First-principles data

r2SCAN+SOC gives a Sn_Al center in AlC3Nb4 MAX phase (25% Sn-doped) a density of states within about 0.4 eV of the Fermi level of 0.331 states/eV per atom. HISS+SOC gives C2Hf4MoN4Nb [P1] a calculated band gap of 0.00 eV. MACE-MPA-0 (machine-learned potential) gives Al3CoCuNi [P4mm] a bulk modulus of 162 GPa. rev-vdW-DF2 predicts that Cl3In [C2/m] has a shear modulus (Hill average) of 8.53 GPa, a Young's modulus (Hill average) of 21.80 GPa and a Poisson's ratio (Hill average) of 0.278.